Calculated properties

Calculations on an interfacial Ge dangling bond (Si₂Ge back-bonds) at SiO2 on unstrained Si0.25Ge0.75(001) (0.9 Å into the Si0.25Ge0.75 from interface 1, total charge 0, reaction: Ge• + HF → Ge-F + H) with r2SCAN+rVV10 (remark: one path at one site in one model; the released atom ends up bonded, not free; an end point may not be fully relaxed; the products have a lower arrangement; not checked against measurements) yield a ΔEFS vs. DB⁰ + HF(g) of -0.13 eV.